First-principles data

| formula | functional | result |
|---|---|---|
| In4AsP3 (thickness 1 um, dopant conc. 1E+15 cm-3) | VASP (PBE) | voltage at breakdown 24.9 V; log10 of the tunneling current density at breakdown 4.06 A/cm²; Eth for electron-initiated impact ionization 2.70 eV; electron drift velocity at the onset of breakdown 0.612 10⁷ cm/s; field required for a hole-initiated impact ionization coefficient of 10⁴/cm 0.256 MV/cm |
| 10 µm of 3C-BN, doped to 1e16 cm⁻³ | Quantum ESPRESSO (PBE) | voltage at breakdown 2940 V; electric field F at αe = 10⁴ cm⁻¹ 7.22 MV/cm; electron drift velocity at the onset of breakdown 1.57 10⁷ cm/s; minimum hole energy for impact ionisation 6.37 eV |
| 20 µm thick 2H-AlGaN2 layer with a doping concentration of 4 × 10¹⁵ cm⁻³ | PBE bands corrected to HSE06 with PBE electron-phonon scattering, in energy-diffusion and device equations | voltage at breakdown 4840 V; critical field Ec 3.25 MV/cm |
| GaAs (thickness 1 um, dopant conc. 1E+15 cm-3) | VASP (mBJ) | voltage at breakdown 33.3 V; Eth for electron-initiated impact ionization 2.98 eV; electron drift velocity at the onset of breakdown 0.499 10⁷ cm/s; field required for a hole-initiated impact ionization coefficient of 10⁴/cm 0.341 MV/cm |
| 1 µm of AlAs, doped to 1e15 cm⁻³ | VASP (mBJ) | voltage at breakdown 50.6 V; Eth for electron-initiated impact ionization 3.51 eV |
| zb-SiC layer (thickness d = 10 µm, doping N = 2 × 10¹⁵ cm⁻³) | VASP (PBE) | voltage at breakdown 759 V; critical field Ec 0.935 MV/cm; electric field F at αe = 10⁴ cm⁻¹ 1.08 MV/cm |
| 1.4-µm-thick GaIn3P4 doped at 3×10¹⁶ cm⁻³ | VASP (PBE) | voltage at breakdown 42.5 V; log10 of the tunneling current density at breakdown 0.669 A/cm²; Eth for electron-initiated impact ionization 2.72 eV; electron drift velocity at the onset of breakdown 0.576 10⁷ cm/s; field required for a hole-initiated impact ionization coefficient of 10⁴/cm 0.387 MV/cm |
| Al3GaAs4 (thickness 1.15 um, dopant conc. 1E+15 cm-3) | VASP (mBJ) | voltage at breakdown 52.3 V; Eth for electron-initiated impact ionization 3.36 eV |
| cubic (3C) carbon 20 microns thick at a doping level of 2.8 x 10^16 cm^-3 | Quantum ESPRESSO (PBE) | voltage at breakdown 642 V; electron drift velocity at the onset of breakdown 1.65 10⁷ cm/s; minimum hole energy for impact ionisation 6.30 eV |
| 0.5-µm-thick Al2GaInP4 doped at 3×10¹⁶ cm⁻³ | VASP (PBE) | voltage at breakdown 29.4 V; electron drift velocity at the onset of breakdown 0.656 10⁷ cm/s |
| 10 µm of 2H-BP, doped to 2e15 cm⁻³ | VASP (PBE) | voltage at breakdown 621 V; critical field Ec 0.822 MV/cm; electric field F at αe = 10⁴ cm⁻¹ 1.13 MV/cm |
| zb-GaN layer (thickness d = 40 µm, doping N = 2 × 10¹⁵ cm⁻³) | PBE bands corrected to HSE06 with PBE electron-phonon scattering, in energy-diffusion and device equations | voltage at breakdown 2900 V; critical field Ec 1.47 MV/cm |
| 0.6 µm of GeSi, doped to 1e15 cm⁻³ | VASP (mBJ) | voltage at breakdown 19.6 V; electron drift velocity at the onset of breakdown 0.788 10⁷ cm/s; field required for a hole-initiated impact ionization coefficient of 10⁴/cm 0.316 MV/cm |
| 1.6 µm of AlGaAs2, doped to 1e15 cm⁻³ | diode avalanche simulation with ionisation coefficients from HSE06-matched PBE bands and PBE phonons | voltage at breakdown 58.5 V |
| 10 µm of 2H-GaN, doped to 6e15 cm⁻³ | VASP (PBE) | voltage at breakdown 1290 V; critical field Ec 1.88 MV/cm; log10 of the tunneling current density at breakdown -2.34 A/cm²; electron drift velocity at the onset of breakdown 1.13 10⁷ cm/s; minimum hole energy for impact ionisation 3.05 eV |
| 1.8-µm-thick GaP doped at 1×10¹⁶ cm⁻³ | diode avalanche simulation with ionisation coefficients from HSE06-matched PBE bands and PBE phonons | voltage at breakdown 78.1 V |
| 20 µm of 3C-BAs, doped to 2e15 cm⁻³ | VASP (PBE) | voltage at breakdown 391 V; critical field Ec 0.531 MV/cm; electric field F at αe = 10⁴ cm⁻¹ 0.742 MV/cm; electron drift velocity at the onset of breakdown 1.25 10⁷ cm/s |
| 20 µm wurtzite AlGa3N4 layer with a doping concentration of 2.4×10¹⁶ cm⁻³ | PBE bands corrected to HSE06 with PBE electron-phonon scattering, in energy-diffusion and device equations | voltage at breakdown 1100 V; critical field Ec 3.27 MV/cm |
| 20 µm thick 2H-AlN layer with a doping concentration of 2 × 10¹⁵ cm⁻³ | VASP (PBE) | voltage at breakdown 8790 V; critical field Ec 4.83 MV/cm; log10 of the tunneling current density at breakdown -7.56 A/cm²; minimum hole energy for impact ionisation 5.59 eV |